DFT results

crystal & symmetry & theory & remark & result \\
\hline
Ga5As3S3 & Pmm2 & r2SCAN + SOC & - & a-axis Seebeck coefficient αa (undoped, T = 600 K) 164 μV/K; Seebeck coefficient along b at zero doping and T = 600 K -1200 μV/K; thermopower S (undoped, c direction, 600 K) -628 μV/K \\
ordered InSe₀.₇₅S₀.₂₅ & P6₃mc, No. 186 & HSE06 + SOC & - & a-axis Seebeck coefficient αa (undoped, T = 600 K) -900 μV/K; a-axis Seebeck coefficient αa (undoped, T = 900 K) -607 μV/K \\
AsTeSe₂ & P1, No. 1 & HSE06 + SOC & - & Seebeck coefficient α (undoped, direction of maximum σ, T = 600 K) -816 μV/K; thermopower S at 600 K (undoped, direction of second-highest electrical conductivity) 596 μV/K; thermoelectric power of the undoped crystal along its least conducting principal axis at 600 K 485 μV/K \\
stibnite Sb₂S₃ & - & HSE06 + SOC & - & thermopower S (undoped, c direction, 900 K) 32 μV/K \\
Sr₂MgBi₂ & Cmc2₁, No. 36 & r2SCAN + SOC & The undoped crystal's own electrons and holes change the coefficient by 10 μV/K or more up to 10¹⁸ per cm³ at 600 K and up to 10¹⁹ at 900 K, and the second set's often at heavier doping and lower temperature too. Those values hang on the gap, and on giving electrons and holes the same relaxation time. r2SCAN usually makes a gap too narrow. HSE06 gives these bands a gap of 0.47 eV & Seebeck coefficient S of the undoped material at 300 K -218 μV/K \\
Ag2ZnIn2S5 & Cm & r2SCAN + SOC & The undoped crystal's own electrons and holes change the coefficient by 10 μV/K or more up to 10¹⁸ per cm³ at 600 K and up to 10¹⁹ at 900 K, and the second set's often at heavier doping and lower temperature too. Those values, of which some even have their sign reversed, hang on the gap, and on giving electrons and holes the same relaxation time. r2SCAN usually makes a gap too narrow. HSE06 gives these bands a gap of 1.25 eV & thermoelectric power of the undoped crystal along its least conducting principal axis at 300 K -980 μV/K \\
SrAgScSe3 & P21/m & HSE06 + SOC & - & Seebeck coefficient α (undoped, direction of maximum σ, T = 600 K) 138 μV/K; thermopower S at 600 K (undoped, direction of second-highest electrical conductivity) -783 μV/K; thermoelectric power of the undoped crystal along its least conducting principal axis at 600 K 129 μV/K \\
Sr₃In₂P₄ & Pnnm, No. 58 & HSE06 + SOC & - & a-axis Seebeck coefficient αa (undoped, T = 600 K) -484 μV/K; thermopower S (undoped, c direction, 600 K) -592 μV/K \\